r²SCAN predicts that TlPd5P in P4/mmm, no. 123 has a worst-axis resistivity scaling figure of merit ρ0 × λ of 40.2 ×10⁻¹⁶ Ω m².
r²SCAN predicts that WTiP2 in P-3m1, no. 164 has a worst-axis resistivity scaling figure of merit ρ0 × λ of 22.6 ×10⁻¹⁶ Ω m².
r²SCAN predicts that Zn8PtRh2 in Immm, no. 71 has a worst-axis resistivity scaling figure of merit ρ0 × λ of 23.7 ×10⁻¹⁶ Ω m².
r²SCAN gives Ga2AgPd8 in C2/m, no. 12 a worst-axis resistivity scaling figure of merit ρ0 × λ of 15.9 ×10⁻¹⁶ Ω m².
r²SCAN gives RhNbHf2 in P4/mmm, no. 123 a worst-axis resistivity scaling figure of merit ρ0 × λ of 9.28 ×10⁻¹⁶ Ω m².
r²SCAN predicts that Sc4AuAsSe2 in P2/m has a worst-axis resistivity scaling figure of merit ρ0 × λ of 23.9 ×10⁻¹⁶ Ω m².
r²SCAN predicts that Y2Hf2N3 in C2/m has a worst-axis resistivity scaling figure of merit ρ0 × λ of 43.4 ×10⁻¹⁶ Ω m².
r²SCAN gives Ni2MnV in P4/mmm, no. 123 a worst-axis resistivity scaling figure of merit ρ0 × λ of 17.0 ×10⁻¹⁶ Ω m² and a current spin polarisation P of -35 %.
r2SCAN+rVV10 predicts that NpNi2Na2Te4 in C2/m, no. 12 has a worst-axis resistivity scaling figure of merit ρ0 × λ of 171 ×10⁻¹⁶ Ω m² and a current spin polarisation P of 34 %.
r²SCAN gives SnCo2Y6 in Immm, no. 71 a worst-axis resistivity scaling figure of merit ρ0 × λ of 74.1 ×10⁻¹⁶ Ω m² and a current spin polarisation P of 35 %.
r²SCAN gives Mn6GaAl in P4/mmm a worst-axis resistivity scaling figure of merit ρ0 × λ of 44.0 ×10⁻¹⁶ Ω m².
r²SCAN gives Ca2ZnGa3 in Fmmm a worst-axis resistivity scaling figure of merit ρ0 × λ of 29.5 ×10⁻¹⁶ Ω m².